First-principles data

monoclinic sodium ruthenium oxide (Na₃RuO₄) (C2/m, no. 12) / r2SCAN / spin polarisation of a current along its best direction: 0.0 % / largest altermagnetic splitting: 0.00 eV / mean altermagnetic splitting: 0.000 eV